First-principles data

crystal; symmetry; case; theory; remark; formation energy [eV]
BaH4O2Br2; C2/c; neutral H vacancy (site 2 of 2), 36-atom cell, from the pure elements; DFT-PBEsol; -; 2.7
Y5Sc3; P4mm; neutral Sc interstitial, 32-atom cell, Sc-rich; DFT-PBEsol; -; 1.5
cesium rubidium mercury fluoride CsRbHgF6; P3m1; neutral Cs interstitial, pure-element reservoirs, 27-atom supercell; hybrid DFT (HSE06); doubtful: it includes the strain energy of another functional's geometry; -2.5
Mn10Ge3Si3; P-62m; neutral N in an interstitial position, pure-element reservoirs, 32-atom supercell; DFT (r2SCAN); -; -0.5
copper chromium selenide CuCr5Se8; I-4m2; neutral missing Cr atom (6-fold site), pure-element reservoirs, 28-atom supercell; DFT (r2SCAN); -; 3.5
uranium manganese phosphide UMn4P2; P42/mnm; neutral missing U atom, pure-element reservoirs, 28-atom supercell; DFT (r2SCAN); doubtful: it includes the strain energy of another functional's geometry; 0.5
rubidium thallium sulfide RbTlS; C2/m; neutral missing Rb atom, pure-element reservoirs, 36-atom supercell; vdW-DF-cx; doubtful: it includes the strain energy of another functional's geometry; 2.8
calcium platinum germanide Ca2Pt2Ge; Fdd2; neutral Ge-on-Pt antisite, pure-element reservoirs, 30-atom supercell; DFT (r2SCAN); -; 1.5
Mg2Sc3Ag intermetallic; P4/mmm; neutral H in an interstitial position, pure-element reservoirs, 24-atom supercell; OFR2; doubtful: it includes the strain energy of another functional's geometry; -0.4
SnSi7Ge8; P-42m; neutral missing Si atom (site 2 of 4), pure-element reservoirs, 32-atom supercell; LAK; doubtful: it includes the strain energy of another functional's geometry; 2.9
BaBr2F8; I-4; neutral missing Br atom, pure-element reservoirs, 44-atom supercell; DFT (r2SCAN); -; 5.0
Ga4AsSb3; Cm; neutral Ga vacancy (site 3 of 6), 32-atom cell, from the pure elements; DFT-PBEsol; -; 1.9
ZrSn3S7Se; P3m1; neutral missing Sn atom (site 2 of 3), pure-element reservoirs, 36-atom supercell; HSE06+D3(BJ); doubtful: it includes the strain energy of another functional's geometry; 6.4
ScCoBN; P4/nmm; neutral Co-on-Sc antisite, 32-atom cell, from the pure elements; DFT-PBEsol; -; 5.6
LaRu2Ga3 intermetallic; P6/mmm; neutral missing Ru atom, pure-element reservoirs, 36-atom supercell; TM; doubtful: it includes the strain energy of another functional's geometry; 0.8
gold indium chromium sulfide AuInCr4S8; F-43m; neutral Cr interstitial, pure-element reservoirs, 28-atom supercell; r2SCAN-L; doubtful: it includes the strain energy of another functional's geometry; 2.3
barium palladium silicide BaPd6Si4; P-6m2; neutral Si interstitial, pure-element reservoirs, 33-atom supercell; hybrid DFT (HSE06); doubtful: it includes the strain energy of another functional's geometry; 1.8
ZrAuCu4 intermetallic; F-43m; neutral Au-on-Cu antisite, pure-element reservoirs, 24-atom supercell; AM05; doubtful: it includes the strain energy of another functional's geometry; 0.1
Y2TaPd9 intermetallic; P4/mmm; neutral B in an interstitial position, pure-element reservoirs, 24-atom supercell; PET-MAD-S 1.6 (machine-learned potential); -; 0.1
gallium oxide Ga2O3; R3m; neutral missing O atom (site 2 of 3), Ga-rich environment, 35 atoms per supercell; DFT-PBEsol; -; 0.3
Ba2Pd3AgSb4; P-4m2; neutral B interstitial, 30-atom cell, from the pure elements; PET-MAD-S 1.6 (machine-learned potential); -; 1.7
In6P5Sb; P3m1; neutral missing P atom (site 5 of 5), pure-element reservoirs, 36-atom supercell; SevenNet-l3i5 (machine-learned potential); -; 1.1
ZrIn2Ga intermetallic; I4/mmm; neutral missing Zr atom, pure-element reservoirs, 36-atom supercell; MACE-MPA-0 (machine-learned potential); -; 2.2
strontium tin oxide Sr6Sn2O; P21/c; neutral missing O atom, pure-element reservoirs, 36-atom supercell; AM05; doubtful: it includes the strain energy of another functional's geometry; 6.1